Computed values

| Compound | Space group | Functional | Calculated energy gap [eV] | experiment |
|---|---|---|---|---|
| Tl₄PtNiH₄ | P4/mmm | revTPSS | 0.00 | - |
| SeMoO$_{6}$ | P6/mmm | DFT (PBEsol) | 0.00 | - |
| InAlN2 | R3m | revTPSS | 0.35 | Al0.5In0.5N (alloy, wurtzite, P63mc): optical gap = 2.56 eV (film, sputtered on sapphire, degenerate n-type 10^20-10^21 cm-3, Burstein-Moss shifted) |
| Cd$_{2}$SiO$_{4}$ (cadmium orthosilicate) | I4/mmm | HSE06@PBE | 1.94 | - |